DFT results

When the (110) surface plane of titanium dioxide (anatase) (6.7 Å film) is calculated with r²SCAN (remark: doubtful: it includes the strain energy of another functional's geometry), the surface energy is 1.51 J m-2. In experiments on TiO2 (anatase, I41/amd), the mean surface energy is 0.74 J/m² (anhydrous surface). When alpha-TiPt(100) surface (11.6 Å film) is calculated with PBEsol (remark: doubtful: it includes the strain energy of another functional's geometry), the surface energy is 2.13 J m-2. We ran r²SCAN on In3PAs2(11-20) surface [P3m1, No. 156] (4.2 Å film) (remark: doubtful: it includes the strain energy of another functional's geometry) and found that its surface energy is 0.50 J m-2. When lithium fluoride(110) surface (9.9 Å film) is calculated with SevenNet-0 (machine-learned potential), the surface energy is 0.68 J m-2. When LiF (Fm-3m) is measured, the surface energy is 0.34 J/m² (single crystal, solid-vapour). When hcp lithium(0001) surface (12.7 Å film) is calculated with MEAM (force field), the surface energy is 0.37 J m-2. We ran PBE on Pb2SnSe2Te(110) surface [I4/mmm, No. 139] (6.1 Å film) (remark: doubtful: it includes the strain energy of another functional's geometry) and found that its surface energy is 0.12 J m-2. We ran PBEsol on the (100) surface of Ga2NAs [Pmn21] (3.6 Å film) and found that its surface energy is 0.53 J m-2. When CoNiCu(100) surface [Imm2, No. 44] (6.1 Å film) is calculated with EAM (force field), the surface energy is 2.01 J m-2. When BaCuTeF(100) surface [P4/nmm, No. 129] (4.3 Å film) is calculated with SevenNet-l3i5 (machine-learned potential), the surface energy is 0.20 J m-2. When hcp cesium(0001) surface (13.2 Å film) is calculated with r²SCAN+D3(BJ) (remark: doubtful: it includes the strain energy of another functional's geometry), the surface energy is 0.07 J m-2. When the (0001) surface of alpha-quartz BeF2 [P3121] (5.3 Å film) is calculated with SevenNet-l3i5+D3(BJ) (machine-learned potential), the surface energy is 0.96 J m-2. We ran PET-MAD-S 1.6 (machine-learned potential) on ordered Ga0.6Al0.4P(11-20) surface [R3m, No. 160] (3.9 Å film) and found that its surface energy is 0.75 J m-2. When SnOS(001) surface [P213, No. 198] (8.6 Å film) is calculated with PBEsol, the surface energy is 0.66 J m-2. We ran PET-MAD-S 1.6 (machine-learned potential) on the (010) surface of In4P3As [Cm] (8.4 Å film) and found that its surface energy is 0.59 J m-2. When YbSi(001) surface [Cmcm, No. 63] (5.8 Å film) is calculated with r²SCAN+rVV10 (remark: doubtful: it includes the strain energy of another functional's geometry), the surface energy is 1.24 J m-2. We ran PBEsol on MnFe2Co(11-20) surface [P3m1, No. 156] (6.1 Å film) (remark: doubtful) and found that its surface energy is 3.94 J m-2. We ran r²SCAN+rVV10 on AgAl5(100) surface [C2/m, No. 12] (21.0 Å film) (remark: doubtful: it includes the strain energy of another functional's geometry) and found that its surface energy is 1.10 J m-2. When the (001) surface of rock-salt HfN [Fm-3m] (6.8 Å film) is calculated with PBE, the surface energy is 1.45 J m-2. We ran RPBE on ordered Sn0.5Ge0.5O2(001) surface [P21/c, No. 14] (7.4 Å film) (remark: doubtful: it includes the strain energy of another functional's geometry) and found that its surface energy is 1.05 J m-2. When RuIrSi2(110) surface [P4/mmm, No. 123] (10.5 Å film) is calculated with PET-OMAD-S (machine-learned potential), the surface energy is 0.96 J m-2. When ordered GaP0.6As0.4(11-20) surface [R3m, No. 160] (3.9 Å film) is calculated with LDA (remark: doubtful: it includes the strain energy of another functional's geometry), the surface energy is 0.72 J m-2. We ran revPBE on YLuO3(11-20) surface [P3m1, No. 156] (3.6 Å film) (remark: doubtful: it includes the strain energy of another functional's geometry) and found that its surface energy is 1.12 J m-2. We ran PBEsol on wurtzite indium antimonide(11-20) surface (9.2 Å film) and found that its surface energy is 0.38 J m-2. We ran RPBE on Si2CGe(11-20) surface [R3m, No. 160] (8.4 Å film) (remark: doubtful: it includes the strain energy of another functional's geometry) and found that its surface energy is 0.21 J m-2.